First-principles data

formula  space group  functional  calculated band gap [eV]
SrCaF4  R-3m  HSE06  9.03